Computed values

r2SCAN+rVV10 predicts that triclinic InI$_2$Br (space group P$\bar{1}$) has a hole mass (at 27° from the normal to the bc plane) of 1.4 m_e, a hole mass (at 21° from [011]) of 2.4 m_e and a hole mass (at 16° from [1−11]) of 5.2 m_e.

r2SCAN+U+rVV10 predicts that monoclinic MnPb$_2$Br$_6$ (space group C2/m) has a hole mass (along b) of 2.4 m_e, a hole mass (along c) of 9.5 m_e and a hole mass (normal to the bc plane) of 14 m_e.

r²SCAN gives Li2CaSnS4 (space group I-42m) a hole mass (in the ab plane) of 1.1 m_e and a hole mass (along c) of 1.4 m_e.

r²SCAN predicts that orthorhombic Rb$_3$O$_2$F$_2$ (space group Immm) has a hole mass (along b) of 2.9 m_e.

r2SCAN+rVV10 gives monoclinic ytterbium tribromide (space group C2/m) a hole mass (at 10° from a) of 1.5 m_e, a hole mass (along b) of 1.9 m_e and a hole mass (at 10° from the normal to the ab plane) of 4.8 m_e.

r2SCAN+rVV10 predicts that triclinic C$_{14}$H$_{14}$OSe (space group P$\bar{1}$) has a hole mass (at 7° from [11−1]) of 1.9 m_e, a hole mass (at 14° from [1−1−1]) of 17 m_e and a hole mass (at 20° from [101]) of 28 m_e.

r2SCAN+rVV10 gives KCeAlS4 (space group P21/m) a hole mass (along b) of 0.26 m_e, a hole mass (along a) of 1.4 m_e and a hole mass (normal to the ab plane) of 9.1 m_e.

r2SCAN+rVV10 gives monoclinic Pt$_2$CoRb$_2$S$_4$ (space group C2/m) a hole mass (at 4° from c) of 3.5 m_e and a hole mass (at 4° from the normal to the bc plane) of 4.8 m_e.

r2SCAN+rVV10 gives orthorhombic tin(II) oxide (space group Pca2$_1$) a hole mass (along b) of 0.61 m_e, a hole mass (along a) of 1.3 m_e and a hole mass (along c) of 1.4 m_e.

r²SCAN gives tetragonal BiNaK$_2$O$_4$ (space group I$\bar{4}$) a hole mass (in the ab plane) of 9.0 m_e and a hole mass (along c) of 6.0 m_e.

r²SCAN predicts that monoclinic lanthanum yttriate (space group C2) has a hole mass (at 11° from c) of 2.8 m_e, a hole mass (at 11° from the normal to the bc plane) of 5.0 m_e and a hole mass (along b) of 5.7 m_e.

r²SCAN predicts that monoclinic Cu$_2$PbF$_6$ (space group C2/m) has a hole mass (at 11° from [10−1]) of 9.8 m_e and a hole mass (at 6° from [101]) of 30 m_e.

r2SCAN+U+rVV10 gives TlHgMnCl5 (space group C2/c) a hole mass (at 8° from the normal to the bc plane) of 1.2 m_e, a hole mass (at 8° from c) of 14 m_e and a hole mass (along b) of 33 m_e.

r2SCAN+rVV10 predicts that Sr3O2Cl2 (space group C2/m) has a hole mass (along b) of 3.3 m_e and a hole mass (at 28° from the normal to the ab plane) of 8.2 m_e.

r2SCAN+U gives monoclinic CrCaP$_4$O$_{12}$ (space group C2/c) a hole mass (along c) of 6.0 m_e and a hole mass (along b) of 8.2 m_e.

r²SCAN gives tetragonal lanthanum scandium oxide (space group I4/mcm) a hole mass (in the ab plane) of 2.3 m_e and a hole mass (along c) of 0.53 m_e.